Simulation summary

C adatom dangling bond above a second-layer C, backed by three Si, near the nitrided SiO2/4H-SiC interface on the polar faces, 0.5 Å into the amorphous SiO2 from interface 1, the Si face, (0001), of 4H-SiC against nitrided SiO2, total charge +1, reaction: C-H → bare C + H in a nearby bond
functional: r²SCAN
remark: one path at one site in one model; a route with other bond changes is lower; the bonds that change differ from those named; an end point may not be fully relaxed; more than one step, with one saddle converged; the same calculation in HSE06 missed its lab check
energy of the transition state relative to the neutral passivated site alone and a hole at the valence edge of 4H-SiC: 2.99 eV